* Ta2Si3C5 [Cm]: DFT-r2SCAN formation energy from the elements -0.04 eV per atom
* ordered BiAsSe2Te0.75S0.25 [Pm]: MACE-MPA-0+D3(BJ) (machine-learned potential) formation energy from the elements -0.21 eV per atom